Task: estimate the HSE06 result for Sn on As's site in CuAu-ordered GaAlAs2 [P-4m2] (an ordered alloy).
Answer: Sn–Al nearest-neighbour bond length for charge 0 2.57 angstrom and tin displacement from the lattice site in the 0 charge state 0.08 angstrom